{"compound": "amorphous SiO2 with 4.1 OH per nm²", "system": "etch step (*O)3Si(OH) + HF(g) + HF(g) → (*O)2SiF(OH) + *OH + HF(g) (HF breaking the Si-O back bond, with a second HF as the proton's relay), at a site where one Si atom starts bonded to O at 1.60, O at 1.63, O at 1.64, O at 1.64 Å, 1.45 nm² cell", "method": "ωB97M-V//r2SCAN+rVV10 with a CCSD(T) cluster correction", "remark": "r2SCAN+rVV10 missed its lab check on barriers; one patch of a glass that a learned potential made; one site of one small amorphous model; the surface is metastable, as it has a lower form", "activation barrier (from the adsorbed state) [eV]": 1.21, "transition-state energy (relative to the separated reactants) [eV]": 0.34, "reverse barrier (from the adsorbed products) [eV]": 1.53}
{"compound": "Si(001)-(2×1)-H surface with SB steps (rebonded)", "system": "reaction Si3H8(g) + H* → SiH3* + Si2H6(g) (exchange with a surface group; the molecule's Si atom gives one of its own H atoms to the leaving group, and takes the surface's) at a surface Si atom that is rebonded to a step, 4.73 nm² cell", "method": "ωB97M-V//r2SCAN+rVV10", "remark": "not checked against measurements; a lower path may exist", "activation barrier (from the adsorbed state) [eV]": 1.95, "transition-state energy (relative to the separated reactants) [eV]": 1.33, "reverse barrier (from the adsorbed products) [eV]": 2.01, "overall barrier (largest rise from any state to a later one, desorption included) [eV]": 1.95}